Simulation summary

| crystal | space group | system | theory | result |
|---|---|---|---|---|
| CsC2As | No. 63 | - | DFT (r2SCAN) | shear modulus 27 GPa; Young's modulus 66 GPa |
| SrNd2Co2Si3O12 | No. 142 | - | r²SCAN+U | density 5.39 g/cm³; energy above competing phases 28 meV/atom |
| WTeO6 | No. 14 | - | r²SCAN+U | net magnetic moment 0.00 μB per atom |
| Ca3GeSe3S | No. 4 | - | G0W0 with spin-orbit coupling | theoretical band gap 2.01 eV |
| Ag3In4O8 | R-3m | neutral O vacancy, O-rich | DFT (r2SCAN) | formation energy 1.07 eV |
| CdZnTe2 | No. 122 | (100) face | r²SCAN+rVV10 | surface energy 0.50 J/m² |
| Cs2Ta2Te3Se3 | No. 5 | - | r²SCAN+rVV10 | formation energy -0.95 eV per atom |
| BaGa4O7 | No. 15 | - | DFT (r2SCAN) | density 4.87 g/cm³; energy above competing phases 23 meV/atom; cohesive energy 5.07 eV/atom |
| Na5WSbSe2S6 | No. 82 | - | DFT (r2SCAN) | density 3.26 g/cm³; energy above competing phases 13 meV/atom; cohesive energy 3.51 eV/atom |
| Ti2Ni7 | P-31m | - | DFT (r2SCAN) | mean energy of a set of vacancies 1.44 eV |
| Zn2Sn3Sb2O13 | No. 2 | (001) face | DFT (r2SCAN) | surface energy 1.19 J/m² |
| Ge2Ta2O7 | No. 36 | - | r²SCAN+rVV10 | net magnetic moment 0.00 μB per atom |